Computed values

formula; system; theory; remark; result
antifluorite K2S; P = 4 GPa; GGA-PBE; -; computed lowest direct bandgap 3.087 eV
hexagonal close-packed Zr; -; EAM (force field); without LO-TO splitting; highest optical phonon frequency at Γ 181 1/cm